Calculations on the gas-phase protolysis Ir(MeCp)(cod) + N2H4 → Ir(NH2NH)(cod) + MeCpH (MeCpH: 1-methylcyclopentadiene, cod: 1,5-cyclooctadiene) with ωB97X-D3(BJ) yield a first reactant's reacting Ir–C bond length of 2.20 angstrom, a MBO of the reacting Ir–C bond in reactant 1 of 1.95, a Hirshfeld partial charge on the Ir atom of the first reactant of 0.19 e, a length of the hydrogen–nitrogen bond that reacts in the second reactant of 1.02 angstrom and a Mayer bond index for the H-N bond that reacts in the second reactant of 0.99.

Calculations on the reactant complex of the gas-phase ligand exchange Ir(cod)Cp + AlH3 → IrH(cod) + AlH2Cp (singlet; cod: 1,5-cyclooctadiene) with ωB97X-D3(BJ) yield a r(Ir–C) of the scissile bond of 2.21 angstrom, an Ir-C MBO (bond broken on reaction) of 2.06, a r(Al–H) of the scissile bond of 1.61 angstrom, an Al-H MBO (bond broken on reaction) of 0.95, a r_Ir–H (bond formed during the reaction) of 3.42 angstrom and a Mayer bond index of the Ir-H bond that the reaction creates of 0.00.